Computed values

Q: What does r2SCAN+rVV10 with HSE06 band edges give for the rhombohedral MgAl₂Se₄(0001)/cubic cadmium telluride (110) interface?
A: The valence offset (film less substrate) is 0.04 eV and the conduction offset (film less substrate) is 0.70 eV.

Q: What does hybrid DFT (HSE06) give for the Al₀.₂₅Ga₀.₇₅As/GaAs(001) heterostructure with an interfacial As atom replaced by C (areal density 1.56 × 10¹⁴ cm⁻²)?
A: The energy relative to the main interface site (in place of As, in the interior of GaAs) is 0.11 eV, the energy relative to the main interface site (in place of As, in the fourth atomic layer of GaAs) is 0.13 eV, the energy relative to the main interface site (in place of As, in the first atomic layer of Al0.25Ga0.75As) is 0.00 eV and the energy relative to the main interface site (in place of As, in the interior of Al0.25Ga0.75As) is 0.04 eV.

Task: estimate the HSE06 with spin–orbit coupling result for the junction between Zn₀.₉₃₇₅Mg₀.₀₆₂₅S and Hg₀.₁₂₅Zn₀.₈₇₅S, (001) orientation, at the in-plane lattice constant of Hg₀.₁₂₅Zn₀.₈₇₅S.
Answer: electron barrier from the first layer into the second -0.429 eV, hole barrier from the first layer into the second -0.162 eV, computed first layer's gap 3.360 eV and computed second layer's gap 2.769 eV

Q: What does r2SCAN+rVV10 give for Fm-3m TaC(100) on P212121 Ag2SiO3(001)?
A: The shortest distance across is 1.97 Å and the interface dipole is -0.35 eV.

Q: What does HSE06 with spin–orbit coupling give for the junction between Al₀.₆₂₅Ga₀.₃₇₅N and In₀.₀₆₂₅Al₀.₃₇₅Ga₀.₅₆₂₅N, (0001) orientation, at the in-plane lattice constant of GaN?
A: The electron barrier from the first layer into the second is -0.488 eV, the computed first layer's gap is 4.310 eV and the computed second layer's gap is 3.664 eV.

Q: What does r2SCAN+rVV10 give for Fm-3m Ag(111) on P-43m Cu3VS4(110)?
A: The shortest distance across is 2.53 Å and the interface dipole is 0.19 eV.

Task: estimate the DFT (r2SCAN) result for fluorine interstitial at the PtSi(001)/Si(001) interface (areal density 0.84 × 10¹⁴ cm⁻²) (remark: another sort of site lies lower; an idealized interface; this method failed its lab check).
Answer: segregation energy (from the interior of Si) -2.02 eV, segregation energy (from the interior of PtSi) -2.81 eV and partition energy (inside PtSi less inside Si) 0.79 eV

Task: estimate the DFT (r2SCAN) result for Ge substituting for Ga at the Pt(311)/GaN(10-10) interface (areal density 0.67 × 10¹⁴ cm⁻²) (remark: an idealized interface; this method failed its lab check on Si and Ge).
Answer: shift of the electron barrier (doped less clean) -0.12 eV

Task: estimate the r2SCAN+rVV10 with HSE06 band edges result for 1L-Mo₀.₂₅W₀.₇₅Te₂/1L-gallium selenide.
Answer: electron barrier from the lower sheet into the upper -0.282 eV

Task: estimate the r2SCAN+rVV10 with HSE06 band edges result for the trigonal tantalum hemicarbide (0001)/hexagonal zinc oxide (10-10) contact (remark: this method failed a lab check: a barrier's change between two metals on one substrate).
Answer: electron barrier -0.06 eV and hole barrier 2.58 eV

Q: What does r2SCAN+rVV10 give for tantalum(110) on top of beryllium aluminate (101) (olivine type) (remark: this method failed a lab check: a work of adhesion's change between two substrates)?
A: The work of separation is 2.06 J/m², the work of adhesion (at most twice the metal's surface energy) is 2.06 J/m² and the contact angle is 106 degrees.

Q: What does HSE06 with spin–orbit coupling give for the junction between indium arsenide and In₀.₀₆₂₅Al₀.₉₃₇₅Sb, (001) orientation, at the in-plane lattice constant of GaSb?
A: The electron barrier from the first layer into the second is 1.393 eV, the hole barrier from the first layer into the second is -0.254 eV, the computed first layer's gap is 0.263 eV and the computed second layer's gap is 1.402 eV.